Computed values

Compound & System & Functional & Remark & Internuclear distance of the oxygen-hydrogen bond [Å] & Internuclear distance of the oxygen-hafnium bond [Å] & Acceptor···H separation in the H bond accepted from O–H [Å] & Perpendicular height above the outermost heavy atom of the adsorbate-free substrate [Å] \\
\hline
α-cristobalite SiO$_{2}$(101) surface with 4.9 single silanol groups per nm² & O atom (in C2H7HfO3; bonded to H and Hf; accepting an H bond from O) of the adsorbed product of the step O-Hf(OMe)3* + H2O → O-Hf(OH)(OMe)2* + MeOH (earlier: Hf(OMe)4 monomer binds at O-H and loses OMe as MeOH), at a coverage of 0.61/nm² & r2SCAN+rVV10 & the product may have lower forms & 0.96 & 2.04 & 1.79 & 1.4 \\